First-principles data

| crystal | system | theory | remark | E_B(Zr 3d5/2) (adsorbate-free surface E_vac = 0, calibrated to one experimental line) [eV] |
|---|---|---|---|---|
| surface-hydroxylated m-ZrO2(-111) (4.5 OH_br/nm²) | surface Zr atom (bonded to 6 O, and to O of the adsorbate; 1.6 Å below the adsorbate-free surface's top heavy atom; one of 2 alike) beside intact adsorbed Si(nPr)(OMe)3, at a coverage of 0.75/nm² | PBEsol ΔSCF on r2SCAN+rVV10 geometries | its lab check passed, but had no case like this; its calibration, in a metal, may not carry over; a bond of the surface opens; less sure for a transition metal in a compound | 185.84 |